First-principles data

Compound, Case, Theory, Remark, ¹⁰⁵Pd axial hyperfine constant b (with A∥ = a + 2b) [MHz]
zincite (zinc monoxide), "Pd replacing Zn, charge +2, spin 1, about C3v symmetry, nucleus: Pd with 5 O at 1.99 to 2.01 Å, part of the defect and with the most spin", DD-PBE0 on HSE06 geometries, "transition-metal guests' couplings missed their lab check; the orbital term is left out, and may be large", 32.2